Simulation summary

Compound, Space group, Case, Method, Remark, Ionisation energy [eV]
CrSCl, Pmmn, "sheet, 1 layer", r2SCAN+rVV10, -, 6.89
KAg2VO4, I-42m, "(100) surface, 5.8 Å film", r2SCAN+D3(BJ)-ATM, -, 5.49
rhombohedral NiGeO3 (0001), "R-3, no. 148", 18.2 Å film, GGA-PBEsol, -, 5.13
monoclinic Ga4AlN3P2 (100), "C2, no. 5", 11.5 Å film, vdW-DF3-opt2, -, 5.56
AcLaS4, -, "(010) film, about 8 Å thick (on the ordered crystal's own axes), with Y for the outermost Ac", HISS, -, 5.51
orthorhombic BaBF5 (100), "Pmn2_1, no. 31", 12.4 Å film, sX-LDA, "doubtful: the run may have ended in a false, metastable or unconverged electronic or spin state", 10.65
monoclinic CsTlTeSe2 (010), "C2/m, no. 12", 5.4 Å film, r2SCAN meta-GGA, -, 4.06
monoclinic Hf4ZrSe10, "C2/m, no. 12", "two-dimensional (2D) nanosheet, 1 layer", HISS, -, 6.45
monoclinic BeZn3SeTe3 (010), "Cm, no. 8", 8.3 Å film, GGA-PBEsol, -, 5.39
AgOF, -, "(010)-oriented film, about 10 Å thick (on the ordered crystal's own axes)", vdW-DF-cx, doubtful: the cell's symmetry or starting geometry may have kept it from a lower structure, 5.55
orthorhombic Fr4RbBr5 (010), "Immm, no. 71", 7.3 Å film, sX-LDA, -, 6.38
ZrI2, -, "Br substituting for I (site 1 of 2) in a sheet, 1 in 24", WC, doubtful, 3.88
orthorhombic BaSn2Te3 (110), "Pmc2_1, no. 26", 8.2 Å film, GGA-PBEsol, -, 4.38
tetragonal Mg3SnSe4 (100), "I-42m, no. 121", 6.1 Å film, r2SCAN+D3(BJ), -, 5.46
orthorhombic SrCaZnP2 (100), "Cmc2_1, no. 36", 8.2 Å film, r2SCAN meta-GGA, -, 3.68
trigonal KCdSbCl6 (11-20), "P312, no. 149", 10.3 Å film, r2SCAN meta-GGA, -, 7.23